Simulation summary

Task: estimate the r2SCAN+rVV10 shifted to the HSE06 gap result for Li2PbGeTe4 [Cm].
Answer: theoretical energy difference ΔE (absorption onset minus band gap) 0.51 eV, energy at which direct absorption first reaches 10 per micrometre 2.10 eV, α_dir(589 nm) 10 per μm and ideal PCE at 0.5 μm absorber thickness (direct transitions only) 19.8 %

Task: estimate the r2SCAN+U+rVV10 shifted to the HSE06 gap result for orthorhombic CrVO₂Br₂ [Pmm2].
Answer: theoretical energy difference ΔE (absorption onset minus band gap) 0.53 eV, energy at which direct absorption first reaches 10 per micrometre 3.48 eV, α_dir(589 nm) 0.00 per μm and ideal PCE at 0.5 μm absorber thickness (direct transitions only) 7.0 %

Task: estimate the r2SCAN+rVV10 shifted to the HSE06 gap result for NaBaAgSnSe4 [I-4].
Answer: theoretical energy difference ΔE (absorption onset minus band gap) 0.63 eV, energy at which direct absorption first reaches 10 per micrometre 2.69 eV, α_dir(589 nm) 0.00 per μm and ideal PCE at 0.5 μm absorber thickness (direct transitions only) 11.3 %

Q: What does r2SCAN shifted to the HSE06 gap give for trigonal YCuZnP₂ [P3m1]?
A: The theoretical energy difference ΔE (absorption onset minus band gap) is 1.05 eV, the energy at which direct absorption first reaches 10 per micrometre is 1.88 eV, the α_dir(589 nm) is 40 per μm and the ideal PCE at 0.5 μm absorber thickness (direct transitions only) is 5.6 %.

Task: estimate the r2SCAN+rVV10 shifted to the HSE06 gap result for hexagonal RbZnP [P6̄m2].
Answer: theoretical energy difference ΔE (absorption onset minus band gap) 0.13 eV, energy at which direct absorption first reaches 10 per micrometre 2.68 eV, α_dir(589 nm) 2.5 per μm and ideal PCE at 0.5 μm absorber thickness (direct transitions only) 25.9 %

Q: What does r2SCAN+rVV10 shifted to the HSE06 gap give for monoclinic BiIn₂GaS₆ [C2/c]?
A: The theoretical energy difference ΔE (absorption onset minus band gap) is 0.55 eV, the energy at which direct absorption first reaches 10 per micrometre is 2.96 eV, the α_dir(589 nm) is 0.00 per μm and the ideal PCE at 0.5 μm absorber thickness (direct transitions only) is 7.4 %.

Task: estimate the r2SCAN+rVV10 shifted to the HSE06 gap result for tetragonal Rb₂SnI₂Br₄ [I4/mmm].
Answer: theoretical energy difference ΔE (absorption onset minus band gap) 0.55 eV, energy at which direct absorption first reaches 10 per micrometre 3.01 eV, α_dir(589 nm) 1.8 per μm and ideal PCE at 0.5 μm absorber thickness (direct transitions only) 14.6 %

Task: estimate the r2SCAN+rVV10 shifted to the HSE06 gap result for monoclinic K₂OsBr₄Cl₂ [C2/m].
Answer: theoretical energy difference ΔE (absorption onset minus band gap) 1.12 eV, energy at which direct absorption first reaches 10 per micrometre 2.68 eV, α_dir(589 nm) 0.31 per μm and ideal PCE at 0.5 μm absorber thickness (direct transitions only) 11.4 %

Task: estimate the r2SCAN+rVV10 shifted to the HSE06 gap result for C15H15Br2Cu2N3O3 [P-1].
Answer: theoretical energy difference ΔE (absorption onset minus band gap) 0.01 eV, energy at which direct absorption first reaches 10 per micrometre 2.62 eV, α_dir(589 nm) 0.00 per μm and ideal PCE at 0.5 μm absorber thickness (direct transitions only) 16.2 %

Q: What does r2SCAN+U shifted to the HSE06 gap give for Cs2CuFe3F12 [P-1]?
A: The theoretical energy difference ΔE (absorption onset minus band gap) is 0.00 eV, the energy at which direct absorption first reaches 10 per micrometre is 3.79 eV, the α_dir(589 nm) is 0.17 per μm and the ideal PCE at 0.5 μm absorber thickness (direct transitions only) is 10.6 %.

Q: What does r2SCAN+rVV10 shifted to the HSE06 gap give for triclinic C₁₈H₄F₄N₄S₄ [P1̄]?
A: The theoretical energy difference ΔE (absorption onset minus band gap) is 0.34 eV, the energy at which direct absorption first reaches 10 per micrometre is 2.19 eV, the α_dir(589 nm) is 0.00 per μm and the ideal PCE at 0.5 μm absorber thickness (direct transitions only) is 13.4 %.

Q: What does r2SCAN+U shifted to the HSE06 gap give for monoclinic Li₄CrGeO₆ [C2]?
A: The theoretical energy difference ΔE (absorption onset minus band gap) is 0.10 eV, the energy at which direct absorption first reaches 10 per micrometre is 2.93 eV, the α_dir(589 nm) is 0.00 per μm and the ideal PCE at 0.5 μm absorber thickness (direct transitions only) is 10.5 %.

Task: estimate the r2SCAN+rVV10 shifted to the HSE06 gap result for orthorhombic CsNd₂CuS₄ [Cmcm] (remark: 4f levels left out).
Answer: theoretical energy difference ΔE (absorption onset minus band gap) 1.29 eV, energy at which direct absorption first reaches 10 per micrometre 3.37 eV, α_dir(589 nm) 0.59 per μm and ideal PCE at 0.5 μm absorber thickness (direct transitions only) 11.0 %

Q: What does r2SCAN shifted to the HSE06 gap with spin–orbit coupling give for orthorhombic Na₄Au₂BiSb [Amm2]?
A: The theoretical energy difference ΔE (absorption onset minus band gap) is 0.13 eV, the energy at which direct absorption first reaches 10 per micrometre is 0.88 eV, the α_dir(589 nm) is 45 per μm and the ideal PCE at 0.5 μm absorber thickness (direct transitions only) is 11.1 %.

Task: estimate the r2SCAN+rVV10 shifted to the HSE06 gap result for orthorhombic SnSe₂ [Ibam].
Answer: theoretical energy difference ΔE (absorption onset minus band gap) 0.50 eV, energy at which direct absorption first reaches 10 per micrometre 2.91 eV, α_dir(589 nm) 0.00 per μm and ideal PCE at 0.5 μm absorber thickness (direct transitions only) 8.1 %

Task: estimate the r2SCAN+rVV10 shifted to the HSE06 gap result for LiAuI6 [P-1].
Answer: theoretical energy difference ΔE (absorption onset minus band gap) 0.02 eV, energy at which direct absorption first reaches 10 per micrometre 1.61 eV, α_dir(589 nm) 35 per μm and ideal PCE at 0.5 μm absorber thickness (direct transitions only) 31.9 %